DFT results

Formula & Symmetry & Theory & Remark & Result \\
\hline
Tl$_{2}$Cd$_{3}$F$_{8}$ & C2/m, #12 & r2SCAN & - & energy separation ΔE to the next valence band 0.11 eV \\
CdIrAsO$_{6}$ & P$\bar{3}$1c, #163 & r2SCAN & - & formation enthalpy -1.14 eV per atom \\
U2ScB6C3 & P6/mmm & r2SCAN & - & average Bader charge of U 1.90 e; average Bader charge of Sc 1.59 e; average Bader charge of B 0.28 e; average Bader charge of C -2.35 e \\
Nb$_{5}$GaGe$_{2}$ & I4/mcm, #140 & r2SCAN & - & Nb 4d partial density of states at the Fermi level per eV per Nb atom 0.85; Ga 4s partial density of states at the Fermi level per eV per Ga atom 0.014; Ga 4p partial density of states at the Fermi level per eV per Ga atom 0.14; Ge 4s partial density of states at the Fermi level per eV per Ge atom 0.017; Ge 4p partial density of states at the Fermi level per eV per Ge atom 0.11 \\
Sm$_{3}$MnGaS$_{7}$ & P6$_{3}$, #173 & r2SCAN & - & m$_{e}$* 2.50 m_e \\
CsAu(N$_{3}$)$_{4}$ & C2/c, #15 & HSE06 & - & calculated band gap E$_{g}$ 2.65 eV \\
K$_{2}$RhPu$_{3}$O$_{12}$ & P1, #1 & r²SCAN+U & - & net magnetization 0.28 μB per atom \\
TiTaMn$_{4}$ & F$\bar{4}$3m, #216 & r2SCAN & metallic, and in good metals electrons carry most of the heat & B/G 1.38; longitudinal acoustic velocity 5.30 km/s; transverse sound velocity 3.22 km/s; v$_{m}$ 3.55 km/s; θ$_{D}$ 444 K; minimum lattice contribution to the thermal conductivity 1.1 W m⁻¹ K⁻¹ \\
CuGa5Te8 & P-42m & r²SCAN+rVV10 & - & Te 5s-band center vs. VBM (occupied states) -11.39 eV; 5p orbital population per Te atom (occupied states) 4.3; Te 5p-band center vs. VBM (occupied states) -2.96 eV \\
K$_{2}$MnInBr$_{6}$ & P$\bar{1}$, #2 & r²SCAN+U+rVV10 & - & 3p orbital population per K atom (occupied states) 6.0; K 3p-band center vs. VBM (occupied states) -13.49 eV; 3d orbital population per Mn atom (occupied states) 5.2; Mn 3d-band center vs. VBM (occupied states) -4.42 eV; 5s orbital population per In atom (occupied states) 1.4; In 5s-band center vs. VBM (occupied states) -3.93 eV \\
Bi$_{4}$NiS$_{7}$ & C2/m, #12 & r2SCAN & - & V$_{zz}$ at the Ni nucleus -8.51 ×10²¹ V/m²; η$_{Q}$(Ni) 0.02; magnitude of the Ni quadrupole coupling constant 33.3 MHz; highest ν$_{NQR}$(Ni) 16.7 MHz \\
Sc$_{3}$Ru$_{3}$GeP$_{2}$ & P$\bar{6}$2m, #189 & r2SCAN & - & Drude plasma frequency 3.88 eV; v$_{F}$,rms 5.81 ×10⁵ m/s; product of electrical resistivity ρ and carrier mean free path λ 20.0 ×10⁻¹⁶ Ω m²; min. plasma freq. 1.34 eV; maximum plasma frequency 6.44 eV; ρλ product along the best axis 7.53 ×10⁻¹⁶ Ω m² \\
Cu$_{15}$Ga$_{4}$Si & P4/mmm, #123 & r2SCAN & - & CIE L* 86; a* coordinate in CIELAB color space -3; CIELAB b* 6; metric chroma C*$_{ab}$ 7 \\
ScCdSn & Cmmm & r2SCAN & - & interband ε$_{2}$ at 0.5 eV 53; interband ε$_{2}$ at 0.75 eV 38; interband ε$_{2}$ at 1 eV 29; interband ε$_{2}$ at 1.25 eV 26; interband ε$_{2}$ at 1.5 eV 34; interband ε$_{2}$ at 2 eV 25 \\
Nb$_{5}$MoSn$_{2}$ & P$\bar{4}$m2, #115 & r2SCAN & - & formation enthalpy -0.21 eV per atom \\
LuTi$_{2}$Ga$_{4}$ & I4/mmm, #139 & r2SCAN & - & B$_{0}$ 106 GPa \\